{"formula": "monoclinic Cu₂GeS₃", "xc": "HSE06 with spin-orbit coupling where it matters, averaged at 300 K, over all directions", "average hole effective mass (HSE06) [m_0]": 0.61}
{"formula": "CuCd₂GaTe₄", "sg": "I4̄, #82", "case": "carriers: holes", "xc": "HSE06 with spin-orbit coupling where it matters, averaged at 300 K, over all directions", "average hole effective mass (HSE06) [m_0]": 0.46}
{"formula": "LuAlO₃", "sg": "Pnma, #62", "xc": "HSE06 with spin-orbit coupling where it matters, averaged at 300 K, over all directions", "average hole effective mass (HSE06) [m_0]": 2.25}
{"formula": "CuCdAlTe₃", "sg": "C222₁, #20", "case": "carriers: holes", "xc": "HSE06 with spin-orbit coupling where it matters, averaged at 300 K, over all directions", "average hole effective mass (HSE06) [m_0]": 0.60}
{"formula": "cubic AlN", "sg": "F4̄3m, #216", "xc": "HSE06 with spin-orbit coupling where it matters, averaged at 300 K, over all directions", "average hole effective mass (HSE06) [m_0]": 1.40}
{"formula": "ZnGeSbAs", "sg": "Cc, #9", "xc": "HSE06 with spin-orbit coupling where it matters, averaged at 300 K, over all directions", "average hole effective mass (HSE06) [m_0]": 0.23}
{"formula": "zinc blende BeSe", "xc": "HSE06 with spin-orbit coupling where it matters, averaged at 300 K, over all directions", "average hole effective mass (HSE06) [m_0]": 0.54}
{"formula": "AgCu3In4Te8", "sg": "P1", "xc": "HSE06 with spin-orbit coupling where it matters, averaged at 300 K, over all directions", "average hole effective mass (HSE06) [m_0]": 0.43}
{"formula": "CuMg₂InSe₄", "sg": "Cm, #8", "xc": "HSE06 with spin-orbit coupling where it matters, averaged at 300 K, over all directions", "average hole effective mass (HSE06) [m_0]": 0.79}
{"formula": "Hg₃BeSe₄", "sg": "I4̄2m, #121", "xc": "HSE06 with spin-orbit coupling where it matters, averaged at 300 K, over all directions", "average hole effective mass (HSE06) [m_0]": 0.61}
{"formula": "B₄C", "sg": "Cm, #8", "xc": "HSE06 with spin-orbit coupling where it matters, averaged at 300 K, over all directions", "average hole effective mass (HSE06) [m_0]": 0.56}
{"formula": "ScInO₃", "sg": "R3̄, #148", "case": "carriers: holes", "xc": "HSE06 with spin-orbit coupling where it matters, averaged at 300 K, over all directions", "average hole effective mass (HSE06) [m_0]": 2.29}
{"formula": "CaZn2As2", "sg": "P-3m1", "xc": "HSE06 with spin-orbit coupling where it matters, averaged at 300 K, over all directions", "average hole effective mass (HSE06) [m_0]": 0.33}
{"formula": "Ag₂MgGeO₄", "sg": "Pc, #7", "case": "carriers: holes", "xc": "HSE06 with spin-orbit coupling where it matters, averaged at 300 K, over all directions", "average hole effective mass (HSE06) [m_0]": 6.95}
{"formula": "Cd2ZnS3", "sg": "Cc", "xc": "HSE06 with spin-orbit coupling where it matters, averaged at 300 K, over all directions", "average hole effective mass (HSE06) [m_0]": 0.94}
{"formula": "CdInSbTe", "sg": "Pmn2₁, #31", "case": "carriers: holes", "xc": "HSE06 with spin-orbit coupling where it matters, averaged at 300 K, over all directions", "average hole effective mass (HSE06) [m_0]": 0.33}
{"formula": "HfTe₄", "sg": "P2₁/m, #11", "case": "carriers: holes", "xc": "HSE06 with spin-orbit coupling where it matters, averaged at 300 K, over all directions", "average hole effective mass (HSE06) [m_0]": 0.15}
{"formula": "InGaBr4", "sg": "P2/c", "xc": "HSE06 with spin-orbit coupling where it matters, averaged at 300 K, over all directions", "average hole effective mass (HSE06) [m_0]": 2.09}
{"formula": "Cu₂HgSiTeS₃", "sg": "Cm, #8", "xc": "HSE06 with spin-orbit coupling where it matters, averaged at 300 K, over all directions", "average hole effective mass (HSE06) [m_0]": 0.78}
{"formula": "PbPtSe", "sg": "P2₁3, #198", "xc": "HSE06 with spin-orbit coupling where it matters, averaged at 300 K, over all directions", "average hole effective mass (HSE06) [m_0]": 0.27}
{"formula": "CuZn₂GaTe₄", "sg": "I4̄2m, #121", "xc": "HSE06 with spin-orbit coupling where it matters, averaged at 300 K, over all directions", "average hole effective mass (HSE06) [m_0]": 0.42}
{"formula": "InGa3N4", "sg": "Cm", "xc": "HSE06 with spin-orbit coupling where it matters, averaged at 300 K, over all directions", "average hole effective mass (HSE06) [m_0]": 1.06}
{"formula": "CuIn₃Sb₂Te₂", "sg": "P4̄m2, #115", "xc": "HSE06 with spin-orbit coupling where it matters, averaged at 300 K, over all directions", "average hole effective mass (HSE06) [m_0]": 0.41}
{"formula": "Cu₂CdGeTe₂S₂", "sg": "Fmm2, #42", "case": "carriers: holes", "xc": "HSE06 with spin-orbit coupling where it matters, averaged at 300 K, over all directions", "average hole effective mass (HSE06) [m_0]": 0.45}